Simulation summary

TaFeRu2 in P4/mmm by r2SCAN → imaginary part of the interband dielectric function at 0.5 eV 23, imaginary part of the interband dielectric function at 0.75 eV 20, imaginary part of the interband dielectric function at 1 eV 33, imaginary part of the interband dielectric function at 1.25 eV 26, imaginary part of the interband dielectric function at 1.5 eV 27, imaginary part of the interband dielectric function at 2 eV 39
tetragonal Sc₃RhAu₂ in P4/mmm by r2SCAN → imaginary part of the interband dielectric function at 0.5 eV 54, imaginary part of the interband dielectric function at 0.75 eV 35, imaginary part of the interband dielectric function at 1 eV 21, imaginary part of the interband dielectric function at 1.25 eV 9.9, imaginary part of the interband dielectric function at 1.5 eV 7.2, imaginary part of the interband dielectric function at 2 eV 5.4
tetragonal Zr₄GaGe in I422 by r2SCAN → imaginary part of the interband dielectric function at 3 eV 14, imaginary part of the interband dielectric function at 5 eV 10
orthorhombic Sr₂BiO₄ in Pbam by r2SCAN → imaginary part of the interband dielectric function at 3 eV 2.3, imaginary part of the interband dielectric function at 5 eV 3.8
orthorhombic DyIrGe in Pnma by r2SCAN → imaginary part of the interband dielectric function at 0.5 eV 27, imaginary part of the interband dielectric function at 0.75 eV 22, imaginary part of the interband dielectric function at 1 eV 24, imaginary part of the interband dielectric function at 1.25 eV 23, imaginary part of the interband dielectric function at 1.5 eV 20, imaginary part of the interband dielectric function at 2 eV 13
orthorhombic NaHg₅ in Cmmm by r2SCAN → imaginary part of the interband dielectric function at 3 eV 13, imaginary part of the interband dielectric function at 5 eV 1.8
tetragonal Mg₅In₂Sn in I4/mmm by r2SCAN → imaginary part of the interband dielectric function at 0.5 eV 87, imaginary part of the interband dielectric function at 0.75 eV 46, imaginary part of the interband dielectric function at 1 eV 34, imaginary part of the interband dielectric function at 1.25 eV 38, imaginary part of the interband dielectric function at 1.5 eV 49, imaginary part of the interband dielectric function at 2 eV 26
tetragonal Zr₂TaZn in P4/mmm by r2SCAN → imaginary part of the interband dielectric function at 0.5 eV 72, imaginary part of the interband dielectric function at 0.75 eV 47, imaginary part of the interband dielectric function at 1 eV 28, imaginary part of the interband dielectric function at 1.25 eV 20, imaginary part of the interband dielectric function at 1.5 eV 16, imaginary part of the interband dielectric function at 2 eV 16
monoclinic La₃Pt₂Si₄ in C2/m by r2SCAN → imaginary part of the interband dielectric function at 0.5 eV 58, imaginary part of the interband dielectric function at 0.75 eV 38, imaginary part of the interband dielectric function at 1 eV 25, imaginary part of the interband dielectric function at 1.25 eV 23, imaginary part of the interband dielectric function at 1.5 eV 16, imaginary part of the interband dielectric function at 2 eV 11
monoclinic Pt₃Te₂ in C2/c by r2SCAN → imaginary part of the interband dielectric function at 3 eV 14, imaginary part of the interband dielectric function at 5 eV 9.5
tetragonal LaMg₂Ge in P4/mmm by r2SCAN → imaginary part of the interband dielectric function at 3 eV 10, imaginary part of the interband dielectric function at 5 eV 6.9
cubic ZrNbFe₂ in Fm3̄m by r2SCAN → imaginary part of the interband dielectric function at 0.5 eV 80, imaginary part of the interband dielectric function at 0.75 eV 52, imaginary part of the interband dielectric function at 1 eV 35, imaginary part of the interband dielectric function at 1.25 eV 30, imaginary part of the interband dielectric function at 1.5 eV 29, imaginary part of the interband dielectric function at 2 eV 29
trigonal Rb₃Ag₂PbCl₉ in P3̄m1 by r2SCAN+rVV10 → imaginary part of the interband dielectric function at 0.5 eV 13, imaginary part of the interband dielectric function at 0.75 eV 8.3, imaginary part of the interband dielectric function at 1 eV 5.8, imaginary part of the interband dielectric function at 1.25 eV 2.4, imaginary part of the interband dielectric function at 1.5 eV 2.8, imaginary part of the interband dielectric function at 2 eV 1.2
Y3GaC3 in Pmma by r2SCAN → imaginary part of the interband dielectric function at 0.5 eV 22, imaginary part of the interband dielectric function at 0.75 eV 21, imaginary part of the interband dielectric function at 1 eV 16, imaginary part of the interband dielectric function at 1.25 eV 14, imaginary part of the interband dielectric function at 1.5 eV 12, imaginary part of the interband dielectric function at 2 eV 9.9
orthorhombic Sc₄AuSnN in Cmcm by r2SCAN → imaginary part of the interband dielectric function at 0.5 eV 29, imaginary part of the interband dielectric function at 0.75 eV 26, imaginary part of the interband dielectric function at 1 eV 25, imaginary part of the interband dielectric function at 1.25 eV 21, imaginary part of the interband dielectric function at 1.5 eV 16, imaginary part of the interband dielectric function at 2 eV 17
tetragonal Ta₄Nb₅In in P4/mmm by r2SCAN → imaginary part of the interband dielectric function at 3 eV 15, imaginary part of the interband dielectric function at 5 eV 17
monoclinic VRh₆Ir₂ in C2/m by r2SCAN → imaginary part of the interband dielectric function at 3 eV 21, imaginary part of the interband dielectric function at 5 eV 6.1
orthorhombic SrPd₂As in Pnma by r2SCAN → imaginary part of the interband dielectric function at 0.5 eV 27, imaginary part of the interband dielectric function at 0.75 eV 24, imaginary part of the interband dielectric function at 1 eV 16, imaginary part of the interband dielectric function at 1.25 eV 12, imaginary part of the interband dielectric function at 1.5 eV 12, imaginary part of the interband dielectric function at 2 eV 14
cubic YPt₄Ge₁₂ in Im3̄ by r2SCAN → imaginary part of the interband dielectric function at 0.5 eV 107, imaginary part of the interband dielectric function at 0.75 eV 73, imaginary part of the interband dielectric function at 1 eV 52, imaginary part of the interband dielectric function at 1.25 eV 27, imaginary part of the interband dielectric function at 1.5 eV 15, imaginary part of the interband dielectric function at 2 eV 15
tetragonal Pt₂SbS₄ in I4₁/a by r2SCAN → imaginary part of the interband dielectric function at 3 eV 20, imaginary part of the interband dielectric function at 5 eV 9.0
tetragonal Rh₂PtSb in P4/mmm by r2SCAN → imaginary part of the interband dielectric function at 3 eV 21, imaginary part of the interband dielectric function at 5 eV 9.7
V5Cr in Cmmm by r2SCAN → imaginary part of the interband dielectric function at 3 eV 25, imaginary part of the interband dielectric function at 5 eV 8.5
tetragonal IrPd₂Pt₉ in P4/mmm by r2SCAN → imaginary part of the interband dielectric function at 3 eV 11, imaginary part of the interband dielectric function at 5 eV 4.5
cubic CrCoRuGa in F4̄3m by r2SCAN → imaginary part of the interband dielectric function at 3 eV 26, imaginary part of the interband dielectric function at 5 eV 9.2
monoclinic Y₅GaS₅ in C2/m by r2SCAN → imaginary part of the interband dielectric function at 3 eV 5.1, imaginary part of the interband dielectric function at 5 eV 6.0
tetragonal La₄Co₂Ni in I4̄2d by r2SCAN → imaginary part of the interband dielectric function at 0.5 eV 81, imaginary part of the interband dielectric function at 0.75 eV 59, imaginary part of the interband dielectric function at 1 eV 41, imaginary part of the interband dielectric function at 1.25 eV 44, imaginary part of the interband dielectric function at 1.5 eV 44, imaginary part of the interband dielectric function at 2 eV 27
tetragonal Pt₇InP₂ in I4/mmm by r2SCAN → imaginary part of the interband dielectric function at 3 eV 12, imaginary part of the interband dielectric function at 5 eV 9.0
TiNiAl in P-62m by r2SCAN → imaginary part of the interband dielectric function at 0.5 eV 20, imaginary part of the interband dielectric function at 0.75 eV 44, imaginary part of the interband dielectric function at 1 eV 38, imaginary part of the interband dielectric function at 1.25 eV 38, imaginary part of the interband dielectric function at 1.5 eV 39, imaginary part of the interband dielectric function at 2 eV 26
monoclinic Sr₃Ag₂Sn₄ in C2/m by r2SCAN → imaginary part of the interband dielectric function at 3 eV 15, imaginary part of the interband dielectric function at 5 eV 5.2
La2RhAgBi4 in P-4m2 by r2SCAN+rVV10 → imaginary part of the interband dielectric function at 3 eV 11, imaginary part of the interband dielectric function at 5 eV 7.4
orthorhombic Ni₃Pt₃Al₂ in Pmmm by r2SCAN → imaginary part of the interband dielectric function at 3 eV 13, imaginary part of the interband dielectric function at 5 eV 6.9
hexagonal UHg₂ in P6/mmm by r2SCAN → imaginary part of the interband dielectric function at 3 eV 15, imaginary part of the interband dielectric function at 5 eV 5.8